GGA-PBEsol predicts that ThCr2Si2-type SrPd$_2$Sb$_2$ (+1.5% biaxial strain in the (001) plane) has a DOS within ~0.2 eV of E$_F$ of 0.371 states/eV per atom, a strain-induced change in total energy of 3.419 meV/atom and an avg. in-plane stress (+ = tension) of 1.531 GPa.